DFT results

[r2SCAN+D3(BJ)-ATM] Zn2Sb2O7 (space group C2/m): static permittivity = 11
[GGA-PBEsol] SrHg3F8 (space group Pm-3m): static permittivity = 10
[SG4] Li2ZnBr2Cl2 (space group Cmm2): static permittivity = 5
[DFT-LDA] monoclinic MgAl2Se2S2 (space group P2): static permittivity = 8